According to HSE06 hybrid DFT, CuAgHgSnTe4 in C2, monoclinic (remark: doubtful: it includes the strain energy of another functional's geometry) has a mixing enthalpy with respect to I-42m Cu2HgSnTe4 and I-42m Ag2HgSnTe4 of -0.791 meV per atom.